First-principles data

Calculations on a Si dangling bond (backed by two Si and one Ge) near the interface of nitrided SiO2 on Si0.75Ge0.25(110) strained to Si (0.7 Å into the Si0.75Ge0.25 from interface 1, Fermi level at the VBM of Si0.75Ge0.25, against H2 molecules) with HISS (remark: one site in one model; not checked against measurements) yield a defect formation energy with the hydrogen-passivated site as the starting structure, charge +1 of 1.28 eV, a defect formation energy with the hydrogen-passivated site as the starting structure, charge 0 of 1.23 eV and a defect formation energy with the hydrogen-passivated site as the starting structure, charge -1 of 2.24 eV.
Calculations on SiHCl3 adsorbed on p(2×2) asymmetric-dimer structure of clean Si(100) (cell footprint 1.18 nm², gas pressure set to 10 Pa) with transition-state theory on r2SCAN+rVV10 yield a log10(equilibrium coverage) of the molecularly adsorbed species at 250 °C, as a fraction of sites and with reactions neglected of -8.5.